We ran ωB97M-V//ωB97X-D3(BJ) on the gas-phase reaction MoH2Cp2 + SiF(OSiH3)3 → MoH2CpF + Si(OSiH3)3(cyclo[CHCHCHCHCH]) (second reactant: a molecular model of a fluoride; surface modeled: silica) (remark: not checked against measurements) and found that its ΔH of reaction at 298 K is 250.0 kJ/mol, its reaction free energy ΔG at 100 °C and 1 bar is 240.5 kJ/mol, its reaction free energy ΔG at 200 °C and 1 bar is 237.7 kJ/mol, its reaction free energy ΔG at 300 °C and 1 bar is 234.7 kJ/mol and its reaction free energy ΔG at 400 °C and 1 bar is 231.7 kJ/mol.

When the gas-phase conversion of Ta(OH)2I3 to Ta(OH)3I2 via protonolysis by H2O with release of HI is calculated with PW6B95-D3(BJ)//ωB97X-D3(BJ) (remark: the same calculation in ωB97M-V missed its lab check on transition metals' reaction enthalpies), the ΔH of reaction at 298 K is -4.0 kJ/mol.

When the gas-phase silylation GeH4 + SiHCl3 → GeH3SiCl3 + H2 is calculated with PW6B95-D3(BJ)//ωB97X-D3(BJ) (remark: not checked against measurements), the ΔH of reaction at 298 K is -5.3 kJ/mol.

We ran r2SCAN-D4//ωB97X-D3(BJ) on the gas-phase reaction Rh(C5H4CH3)(C6H8) + N2H4 → Rh(NH2NH)(C6H8) + C5H5CH3 (MeCpH: 1-methylcyclopentadiene, chd: 1,3-cyclohexadiene) (remark: the same calculation in ωB97M-V missed its lab check on transition metals' reaction enthalpies) and found that its ΔH of reaction at 298 K is 134.0 kJ/mol.

We ran PW6B95-D3(BJ)//ωB97X-D3(BJ) on the protolytic ligand substitution of Al(CH3)2Cl(g) with (CH3)2NNH2(g) that produces Al(CH3N(CH3)NH)(CH3)Cl(g) and releases CH4(g) and found that its ΔH of reaction at 298 K is -114.3 kJ/mol.

We ran PW6B95-D3(BJ)//ωB97X-D3(BJ) on the gas-phase conversion of Al(CH3)2Cl to Al(CH3CH2O)(CH3)2 via protonolysis by CH3CH2OH with release of HCl and found that its ΔH of reaction at 298 K is 29.4 kJ/mol.

We ran PW6B95-D3(BJ)//ωB97X-D3(BJ) on the gas-phase protolysis Ni(dmap)2 + CH3OH → Ni(CH3O)(dmap) + Hdmap (Hdmap: 1-dimethylamino-2-propanol, dmap: 1-dimethylamino-2-propoxide) (remark: the same calculation in ωB97M-V missed its lab check on transition metals' reaction enthalpies) and found that its ΔH of reaction at 298 K is 85.1 kJ/mol.

We ran CCSD(T)//ωB97X-D3(BJ) on the gas-phase oxidative addition CuCp + HI → CuHCpI (remark: the same calculation in ωB97M-V missed its lab check on transition metals' reaction enthalpies; a large T1 diagnostic; a species has a lower, rearranged form; a species is a high-lying triplet, not what would really form) and found that its ΔH of reaction at 298 K is 69.9 kJ/mol.

We ran CCSD(T)//ωB97X-D3(BJ) on the gas-phase ligand-exchange reaction Ti(CH3)Cl3 + SiH(CH3)3 → TiH(CH3)Cl2 + SiCl(CH3)3 (remark: not checked against measurements) and found that its ΔH of reaction at 298 K is 83.0 kJ/mol.

We ran ωB97M-V//ωB97X-D3(BJ) on the oxidative addition RhH(PF3)3(g) + N2H4(g) → RhH(NH2)2(PF3)3(g) (remark: this method missed its lab check on transition metals' reaction enthalpies; a species has a lower, rearranged form; a species is a high-lying quintet, not what would really form) and found that its ΔH of reaction at 298 K is 382.7 kJ/mol, its reaction free energy ΔG at 100 °C and 1 bar is 413.6 kJ/mol, its reaction free energy ΔG at 200 °C and 1 bar is 422.7 kJ/mol, its reaction free energy ΔG at 300 °C and 1 bar is 431.3 kJ/mol and its reaction free energy ΔG at 400 °C and 1 bar is 439.6 kJ/mol.

When the gas-phase ligand exchange Rh(hfac)(CO)2 + Si2H6 → RhH(CO)2 + CF3C(O)CHC(CF3)OSiH2SiH3 (hfac: hexafluoroacetylacetonate) is calculated with PW6B95-D3(BJ)//ωB97X-D3(BJ) (remark: not checked against measurements), the ΔH of reaction at 298 K is 115.8 kJ/mol.

We ran PBE0-D3(BJ)//ωB97X-D3(BJ) on the gas-phase addition Nb((CH3)3CN)(N(CH3)2)3 + Si2H6 → Nb(SiH3NC(CH3)3)(N(CH3)2)3(SiH3) (remark: not checked against measurements) and found that its ΔH of reaction at 298 K is -3.9 kJ/mol.

We ran PW6B95-D3(BJ)//ωB97X-D3(BJ) on the gas-phase insertion InCl3 + GeH2 → In(GeH2Cl)Cl2 and found that its ΔH of reaction at 298 K is -185.3 kJ/mol.

We ran PW6B95-D3(BJ)//ωB97X-D3(BJ) on the gas-phase conversion of SiCl(NH2)3 to Si(NH2)4 via protonolysis by NH3 with release of HCl and found that its ΔH of reaction at 298 K is 43.7 kJ/mol.

When the gas-phase protolysis TaH2Cp2F + HF → TaHCp2F2 + H2 is calculated with r2SCAN-D4//ωB97X-D3(BJ) (remark: the same calculation in ωB97M-V missed its lab check on transition metals' reaction enthalpies), the ΔH of reaction at 298 K is -106.2 kJ/mol.

We ran PBE0-D3(BJ)//ωB97X-D3(BJ) on the gas-phase protolysis BCl2OH + H2O → BCl(OH)2 + HCl and found that its ΔH of reaction at 298 K is -47.8 kJ/mol.